Formula  Theory  Remark  Static dielectric constant ε0
Zn0.69Ge0.14Al0.11W0.06O1.32 glass  r²SCAN  a learned potential made the glass  11.3
amorphous Si52Al29Zr10B9 oxynitride with 16% N  r²SCAN  a learned potential made the glass  7.31
Ge0.36Te0.35Se0.29 glass  r²SCAN  a learned potential made the glass  16.9
amorphous Si55C21H13N11 at 2.528 g/cm³  r²SCAN  a learned potential made the glass  12.5
Al0.57Ti0.37Zr0.06O1.71 glass  r²SCAN  a learned potential made the glass  16.9
amorphous Ge37Si28Sb5Se30  r²SCAN  a learned potential made the glass  14.3
Hf0.85La0.15O1.93 glass  r²SCAN  a learned potential made the glass  18.8
Ti0.87Ta0.08Ge0.05O2.04 glass  r²SCAN  a learned potential made the glass  28.1